Simulation summary

GGA-PBEsol gives As substituting for Si at the coincidence interface of B20 CoSi(001) with Ti(0001) (1.15 nm² of interface per solute atom, supercell with 6:15 surface cells, rotation angle 0°, in-plane strains in Ti of 3.4% and -0.5%) (remark: not checked against measurements; an idealized interface, with no sites tried inside the Ti; the partner has distorted; a lower structure may exist; a lower, rearranged form isn't counted; the interface was relaxed in a higher electronic state) a ΔE$_{seg}$ for the lowest-energy segregation site, bulk CoSi substitutional reference (negative = attractive) of -0.93 eV.
r²SCAN gives Cu in place of Co at the CoSi(001) (B20)/TaN(0001) (WC-type, Ta-terminated) coincidence interface (solute in place of Co, 1.8 Å away from the interface plane, areal density one solute per 1.54 nm², 8:21 cell matching, rotation angle 0°, TaN in-plane strains of -0.5% and -1.5%) (remark: not checked against measurements; an idealized interface, with no sites tried inside the TaN; r2SCAN probably overstates its magnetism; the host has moments that may be an artifact; the interface was relaxed in a higher electronic state) a solute binding energy relative to a substitutional site in bulk CoSi, negative if bound of -0.48 eV.